When the reaction O-H* + HfCl4 → O-HfCl3* + HCl at a full inhibitor layer of (dimethylamino)trimethylsilane (bound by SiMe3(NMe2) + H* → SiC3H9* + C2H7N; 2.5 per nm²), less one molecule per cell, on α-cristobalite SiO2(101) surface with a single-silanol density of 4.9 nm⁻² (slab cell with a surface area of 1.63 nm²) is calculated with HSE06-D3(BJ)//r2SCAN+rVV10 (remark: not checked against measurements), the E(separated products) − E(separated reactants) is -0.28 eV.
When MoCl5 adsorbed on a full inhibitor layer of octylphosphonic acid (bound by OctPO3H2 → PC8H18O3* + ½ H2; 5.0 per nm²), less one molecule per cell, on bare (100) face of TiN (slab cell with a surface area of 1.78 nm²) is calculated with optB88-vdW//r2SCAN+rVV10 (remark: not checked against measurements; the adsorbed precursor is ionized, so this holds only at about one per cell), the molecular adsorption energy (negative if bound) is -1.62 eV.
When the reaction O-H* + MoF6 → O-MoF5* + HF on aminated m-HfO2(001) (3.8 μ-NH2 and 3.8 μ-OH per nm²) (10 Pa gas pressure, 1.06 nm² cell) is calculated with transition-state theory on r2SCAN+rVV10 (remark: this method missed its lab check on sticking probabilities; a lower path may exist; includes a surface proton's move; the slab has a lower form), the log10 of the site-normalized net reaction rate in s⁻¹ at 150 °C, with competing channels neglected is 1.7, the log10 of the site-normalized net reaction rate in s⁻¹ at 250 °C, with competing channels neglected is 3.9, the log10 of the site-normalized net reaction rate in s⁻¹ at 350 °C, with competing channels neglected is 3.7 and the log10 of the site-normalized net reaction rate in s⁻¹ at 450 °C, with competing channels neglected is 3.3.